DFT results

Within DFT-r2SCAN, Nb_{In} in roquesite (CuInS2) (1 of 8 replaced) is found to have a substitution energy of 0.33 eV.

Within MS-B86bl, Pb substituting for Bi in Fr2AgBiI6 (Fm-3m) (1 in 4) (remark: doubtful: it includes the strain energy of another functional's geometry) is found to have a substitution energy of -0.05 eV.

Within AM05, As_{Sn} in Pb3SnO6 (R-3, No. 148) (1 of 4 replaced) (remark: doubtful: it includes the strain energy of another functional's geometry) is found to have a substitution energy of 1.31 eV.

Sn substituting for Sb in Sc2AsSb (R-3m) (1 in 7) was studied in DFT-PBEsol, where its substitution energy equals 1.05 eV.

Sn_{Mg} (12-fold site) in Mg2Si (Pnma, No. 62) (1 of 16 replaced) was studied in OFR2 (remark: doubtful: it includes the strain energy of another functional's geometry), where its substitution energy equals 0.86 eV.

Within r²SCAN+SOC, As substituting for Sb (site 5 of 5) in Ga5AlPSb5 (P1) (1 in 10) (remark: doubtful: it includes the strain energy of another functional's geometry) is found to have a substitution energy of -0.58 eV.

Within PET-OMAD-S+D3(BJ) (machine-learned potential), Cu_{Cd} (site 3 of 3) in CdHgTe2 (P3m1, No. 156) (1 of 9 replaced) is found to have a substitution energy of 0.97 eV.

Within DFT-PBEsol, Re_{Ga} in zinc-blende GaP (F-43m, No. 216) (1 of 16 replaced) is found to have a substitution energy of 2.45 eV.

Sn_{In} in InPS2Se2 (P1, No. 1) (1 of 6 replaced) was studied in DFT-PBEsol (remark: doubtful), where its substitution energy equals 0.95 eV.

W_{Mo} (next to 6 S) in MoVS3Te (P-6m2, No. 187) (1 of 6 replaced) was studied in DFT-r2SCAN (remark: doubtful: it includes the strain energy of another functional's geometry), where its substitution energy equals 0.19 eV.

Within DFT-PBEsol, Ti substituting for Ta (site 2 of 2) in HfTaNbC3 (P4mm) (1 in 8) is found to have a substitution energy of -0.66 eV.

Hf_{Ba} (6-fold site) in Ba5Co5O14 (P-3m1, No. 164) (1 of 5 replaced) was studied in DFT-PBEsol, where its substitution energy equals -1.81 eV.

Ca_{Hf} in orthorhombic SrHfO3 (Pnma, No. 62) (1 of 8 replaced) was studied in DFT-r2SCAN (remark: doubtful), where its substitution energy equals 8.28 eV.

Within DFT-r2SCAN, B_{Si} (site 1 of 2) in two-layer pseudowollastonite (CaSiO3) (1 of 6 replaced) is found to have a substitution energy of 3.50 eV.

Within DFT-r2SCAN, Ir_{Cu} in stannite Cu2ZnGeS4 (I-42m, No. 121) (1 of 8 replaced) is found to have a substitution energy of 2.84 eV.

Si_{O} in Mg2GeO4 (Fd-3m, No. 227) (1 of 32 replaced) was studied in DFT-HSE06, where its substitution energy equals 10.09 eV.

Within optB88-vdW, Zr substituting for Sn in kesterite Cu2ZnSnSe4 (I-4) (1 in 5) (remark: doubtful: it includes the strain energy of another functional's geometry) is found to have a substitution energy of -2.28 eV.

P_{Se} in stannite Cu2ZnGeSe4 (1 of 16 replaced) was studied in PET-OMat-S (machine-learned potential), where its substitution energy equals 0.62 eV.

S_{As} in K2Ca2PAs (P4mm, No. 99) (1 of 4 replaced) was studied in DFT-PBEsol, where its substitution energy equals -0.71 eV.

Ag substituting for Hg in SrHgO2 (R-3m) (1 in 7) was studied in DFT-PBEsol, where its substitution energy equals 1.56 eV.

Pb_{Hf} (6-fold site) in Hf3Si2 (P4/mbm, No. 127) (1 of 18 replaced) was studied in optB88-vdW (remark: doubtful: it includes the strain energy of another functional's geometry), where its substitution energy equals 3.64 eV.

Te_{As} (site 3 of 4) in In6GaAs7 (P1, No. 1) (1 of 14 replaced) was studied in DFT-HSE06 (remark: doubtful: it includes the strain energy of another functional's geometry), where its substitution energy equals 0.69 eV.

Within TM, Ga_{In} in In2Bi2Se5 (P-3m1, No. 164) (1 of 14 replaced) (remark: doubtful: it includes the strain energy of another functional's geometry) is found to have a substitution energy of 0.08 eV.

Within DFT-HSE06, Nb_{Ta} in Ta3Cu (Pm-3n, No. 223) (1 of 24 replaced) is found to have a substitution energy of -0.13 eV.

Within DFT (LDA), Ru_{Fe} in Fe2Si3 (P-3m1, No. 164) (1 of 18 replaced) (remark: doubtful: it includes the strain energy of another functional's geometry) is found to have a substitution energy of 0.56 eV.

Within SevenNet-l3i5 (machine-learned potential), Bi substituting for Mg in MgGeP2 (I-42d) (1 in 10) is found to have a substitution energy of 1.70 eV.

Within rev-vdW-DF2, Al_{In} in Cu2InGaTe4 (I-42m, No. 121) (1 of 4 replaced) (remark: doubtful: it includes the strain energy of another functional's geometry) is found to have a substitution energy of -0.32 eV.

Cl_{S} in Cs4SSe (R-3m, No. 166) (1 of 4 replaced) was studied in DFT-PBEsol (remark: doubtful), where its substitution energy equals -0.12 eV.

Within MACE-MPA-0+D3(BJ) (machine-learned potential), Lu substituting for Ba in BaH5O3Cl (P4/nmm) (1 in 4) is found to have a substitution energy of 0.76 eV.

Within DFT-PBEsol, Mo substituting for Nb in NbCu2 (P6/mmm) (1 in 12) (remark: doubtful) is found to have a substitution energy of 0.88 eV.

P substituting for Te (site 4 of 4) in Sn4AsTe7 (P-3m1) (1 in 21) was studied in rVV10, where its substitution energy equals 0.73 eV.

A vanadium substitutional on Ge (site 2 of 2) in Ge3N4 (P31c, No. 159) (1 of 12 replaced) was studied in r²SCAN+D3(BJ), where its substitution energy equals -1.02 eV.